DFT results

Within LDA, RhPtAl2 (Fm-3m, cubic) (on the lattice of RhNiAl2) is found to have a mean density of states in a window of roughly ±0.2 eV centred on EF of 0.597 states/eV per atom and a Fermi velocity averaged over the Fermi surface of 5.028 10⁵ m/s. Within r2SCAN+D3(BJ), C12H4Sb2Se2 (P-1) is found to have an E_f of 0.42 eV atom⁻¹. Within PET-OMAD-S (machine-learned potential), AgAlSiTe4 (I-4, tetragonal) (+2.4% uniaxial strain along [001]) is found to have a cell volume per atom of 29.8 A^3/atom. InGa4AlP6 (Pmm2, orthorhombic) (+1% uniaxial strain along [001]) was studied in r²SCAN (remark: doubtful), where its effective mass of electrons equals 0.43 m_0.